Calculated properties

With GGA-PBE, we obtain for PbHgSe2 (R-3m) (remark: doubtful) an electronic density of states near the Fermi level (within about 0.2 eV) of 0.161 states/eV per atom. With GGA-PBE, we obtain for ordered Sn0.25Si0.75O2 (R3m, #160) (at 1.5 GPa) a cell length a of 5.437 Å, a c of 27.52 Å, a ρ of 2.341 g/cc, an average nearest-neighbor distance ⟨dNN⟩ of 1.634 Å and an average of the 4 shortest interatomic distances from the Sn site of 1.887 Å. Calculations on V2Cu2MnO8 (P-1, #2) with PBE+U yield a volume of 14 Å³/atom. With GGA-PBEsol, we obtain for AlGaPSb (R3m, #160) a cell length a of 4.098 Å, a c of 40.33 Å, a ρ of 4.237 g/cc and an average nearest-neighbor distance ⟨dNN⟩ of 2.459 Å. Calculations on ordered Sc0.5In0.5N (R-3m, #166) (at 6 GPa) with GGA-PBE (remark: without LO-TO splitting) yield a highest phonon wavenumber at q = 0 (without LO–TO splitting) of 587 cm^-1. With r²SCAN, we obtain for cubic perovskite MnSrO3 (remark: not the ground state; doubtful: it includes the strain energy of another functional's geometry) a ΔHf of -2.6 eV per atom. With GGA-PBE, we obtain for a 2D sheet of HfSe2 an IP of 5.7 eV. Calculations on In2Al5PAs6 (Cm) (+1.8% shear strain between [100] and [010]) with GGA-PBE yield a me* of 0.08 m₀. Calculations on ordered Sn0.1Si0.4Ge0.5 (I-4, #82) (+0.8% uniaxial strain along [001]) with r²SCAN yield a hole effective mass mh* harmonically averaged over directions of 0.145 m₀, an E(ε) − E(0) of 0.456 meV/atom and an axial stress under uniaxial loading (tensile positive) of 0.883 GPa. With GGA-PBEsol, we obtain for Zr2CaBaO6 (I-42m, #121) a hole effective mass mh* harmonically averaged over directions of 1.259 m₀. With GGA-PBEsol, we obtain for PdLi2O2 (Immm, #71) a lowest optical-branch frequency at the BZ center (negative for an imaginary mode) of 216.8 cm^-1. With GGA-PBEsol, we obtain for Ti2ZrBa3O9 (Pmm2, #25) (at 1.5 GPa) a volume of 13 Å³/atom.